First-principles data

The (101̄0) surface of IrBaO₃ (P6₃mc) (t_film = 14.8 Å) was studied in MACE-MPA-0 (machine-learned potential) (remark: doubtful: the cells may differ in a second way, such as a distortion that only some of them made, so their differences needn't come from the stated change), where its surface energy per unit area equals 0.50 J m-2.
Within HISS, the (0 1 0) surface of Zn₂Hg₂CdSe₅ (Imm2) (t_film = 4.2 Å) (remark: doubtful: it includes the strain energy of another functional's geometry) is found to have a surface energy per unit area of 0.23 J m-2.
The (1 0 0) surface of UAsTe (P4/nmm) (t_film = 6.1 Å) was studied in PET-OMat-S (machine-learned potential), where its surface energy per unit area equals 0.91 J m-2.
The (0 1 0) surface of Cu₂GeO₃ (Cc) (t_film = 5.3 Å) was studied in r2SCAN, where its surface energy per unit area equals 0.79 J m-2.